{"formula": "Ru5Ir3", "sg": "Cmmm", "xc": "r2SCAN", "nearest neighbours (Ru–Ir) [Å]": 2.68, "nearest neighbours (Ru–Ru) [Å]": 2.68}